Computed values

1. In$_2$CuSn [P4/mmm, tetragonal]: PET-OMat-S (machine-learned potential) bulk modulus 50 GPa